DFT results

Formula & Case & Method & Remark & Result \\
\hline
Si₃N₄ glass & Co in an interstitial position (Coᵢ), mean over sites & hybrid DFT (HSE06) & this method missed its lab check in oxides; a learned potential made the glass & unrelaxed charge transition level from E_VBM, 0 → +1 in the 0 geometry 1.23 eV; EC − Et, vertical transition 0 → +1 2.94 eV \\
germanium-oxygen glass (33.3 at.% Ge and 66.7 at.% O) & C in an interstitial position (Cᵢ), mean over sites & hybrid DFT (HSE06) & this method missed its lab check; a learned potential made the glass & unrelaxed charge transition level from E_VBM, +1 → 0 in the +1 geometry 3.44 eV; EC − Et, vertical transition +1 → 0 1.77 eV; unrelaxed charge transition level from E_VBM, 0 → +1 in the 0 geometry 0.99 eV; EC − Et, vertical transition 0 → +1 4.24 eV \\